DFT results

Formula; Space group; Theory; Result
orthorhombic Ag3Au2Ge; Imma; r²SCAN; E_f 0.07 eV/atom
BaPt2Zn; R-3m; r²SCAN; "bare intraband plasma frequency ħω_p 5.19 eV; minimum unscreened ħω_p over polarizations 2.48 eV; energy of the lowest plasmon mode 6.22 eV; −ε1/ε2 at 633 nm 0.07; solar-weighted absorptance of an optically thick sample 47 %; light transmittance τv of a 10 nm layer 41 %"